monoclinic Ga2O3, chromium substituting for gallium (Cr_Ga), charge +1, spin 1, on the Ga site with 6 O at a mean 2.00 Å, about Cs symmetry, nucleus: Ga with 6 O at 1.93 to 2.10 Å, 3.06 Å from the atom with the most spin, mean of 2 alike | r2SCAN on HSE06 geometries | ⁶⁹Ga quadrupole coupling constant 15.7 MHz | integrated spin magnetization in the atom's Voronoi volume 0.007 electrons